Bi3Pd13 [Amm2] by r2SCAN -> resistivity–mean free path product along the worst axis 29.7 ×10⁻¹⁶ Ω m²
Au2PdMn [I-4m2] by r2SCAN -> resistivity–mean free path product along the worst axis 15.9 ×10⁻¹⁶ Ω m², spin polarization of the current 37 %
IrSr2N [I-42d] by r2SCAN+rVV10 -> resistivity–mean free path product along the worst axis 76.5 ×10⁻¹⁶ Ω m²
AgMn4Ti5 [P4/mmm] by r2SCAN -> resistivity–mean free path product along the worst axis 18.8 ×10⁻¹⁶ Ω m², spin polarization of the current -2 %
NiMnZr4As2 [Pm] by r2SCAN -> resistivity–mean free path product along the worst axis 84.4 ×10⁻¹⁶ Ω m²
Ir6CoMn [P4/mmm] by r2SCAN -> resistivity–mean free path product along the worst axis 9.50 ×10⁻¹⁶ Ω m², spin polarization of the current -13 %
Au2Ag5Pd3 [P-1] by r2SCAN -> resistivity–mean free path product along the worst axis 15.0 ×10⁻¹⁶ Ω m²
SnLa6Se5 [C2/m] by r2SCAN+rVV10 -> resistivity–mean free path product along the worst axis 23.0 ×10⁻¹⁶ Ω m²